First-principles data

tetragonal GaGe2Sb (#122), at 3 GPa; DFT (PBEsol) (remark: without LO-TO splitting); highest Γ-point phonon frequency 289 cm-1